Formula & Space group & Theory & Average chromium spin moment with its induced spin polarisation included [μB] \\
\hline
ScCrTaO₆ & P4₂nm & r²SCAN+U & 2 \\